Calculated properties

Calculations on a (100)-oriented surface of Ge$_{2}$Si (C2, No. 5) (8.3 Å film with H-terminated surfaces) with LDA yield a calculated direct band gap of 1.624 eV.